DFT results

Crystal & Symmetry & Method & Resistivity from phonons at 300 K (in the basal plane) [μΩ cm] & Resistivity from phonons at 300 K (along c) [μΩ cm] & Electron-phonon coupling constant λ & Electrons' mean free path at 300 K [nm] \\
\hline
ScB$_{2}$C$_{2}$ & I4/mcm & DFT (r2SCAN) & 20.87 & 19.48 & 0.598 & 6.637 \\
CuNbGe & I4/mmm & DFT (r2SCAN) & 23.52 & 25.87 & 0.219 & 12.15 \\